DFT results

Task: estimate the PBE0 result for Zn7MnHf8F48 [R-3] (remark: the magnetic order is undecided).
Answer: maximum local moment m_max 4.28 Bohr magnetons and spontaneous magnetization 0.06 T